Calculated properties

Within rev-vdW-DF2, the surface reaction SiI3OCH3* → CH3O* + SiI3* on the Si termination of HfSi(210) indexed with b < c < a (remark: not checked against measurements; an adsorbate has partly split) is found to have a Δ_rE for separately adsorbed species of -0.63 eV.
Within transition-state theory with Eckart tunneling on ωB97M-V//ωB97X-D3(BJ), the gas-phase protolysis MoO2(NH2)Br + NH3 → MoO2(NH2)2 + HBr (remark: this method missed its lab check on rates) is found to have a log10 k_HPL at 100 °C (k in cm³/molecule/s) of -21.6, a log10 k_HPL at 200 °C (k in cm³/molecule/s) of -19.8, a log10 k_HPL at 300 °C (k in cm³/molecule/s) of -18.7 and a log10 k_HPL at 400 °C (k in cm³/molecule/s) of -17.9.
Within optB86b-vdW on r²SCAN geometries, Re diffusing by the vacancy mechanism in TaN in P-62m (substitutional on the Ta site, paired with a Ta vacancy, chemical potentials limited by the elemental phases or spontaneous vacancy formation, competing compounds neglected) (remark: the same calculation in r2SCAN missed its lab check; may not be converged with the cell's size; diffusion in real samples may be far faster) is found to have an activation energy of diffusion with equilibrium vacancies, Ta-rich of 6.05 eV and an activation energy of diffusion with equilibrium vacancies, N-rich of 3.37 eV.
Within TASK, a NH2-treated Ga dangling bond (N3 back-bonded) near the SiO2/GaN interface on the polar faces (depth 0.6 Å in the GaN, Ga-polar (0001) face against SiO2, interface 1) (remark: one site in one model; one charge is only metastable; a lower structure may be missing; the passivant also bonds to other atoms; its depth differs with its charge; the same calculation in HSE06 missed its lab check) is found to have a (+2/0) charge transition level above the VBM of GaN of -0.11 eV and a (+1/0) charge transition level above the VBM of GaN of -0.42 eV.